Simulation summary

r2SCAN+D3(BJ) gives C5H4N2O3Se2 (P-1) an energy of formation of -0.4 eV per atom.